## bare Mo(110) versus 4H-SiC(0001), with one OH on each top Si atom, initial uptake of MoCl5 with no inhibitor, p_precursor = 10 Pa
transition-state theory on optB88-vdW//r2SCAN+rVV10 (no better than guessing on published processes) results
remark: r2SCAN+rVV10 missed its lab check on sticking probabilities; first steps on ideal surfaces, not a film's selectivity; this approach missed its lab check on selectivity; uptake on Mo(110) may be too high; uptake on hydroxylated SiC may be too high
log₁₀(r(Mo(110))/r(hydroxylated SiC)), T = 250 °C: 7.3
log₁₀(r(Mo(110))/r(hydroxylated SiC)), T = 400 °C: 7.1
log₁₀(r(Mo(110))/r(hydroxylated SiC)), T = 550 °C: 6.9